{"formula": "S1 Ta1 Te1", "case": "2D slab, two layers, parallel, S over Ta", "xc": "r²SCAN", "remark": "doubtful", "workfunction [eV]": 4.2}
{"formula": "Ga1 Sb1", "case": "2D slab, two layers, turned 180°, Sb over Ga", "xc": "LDA", "workfunction [eV]": 4.5}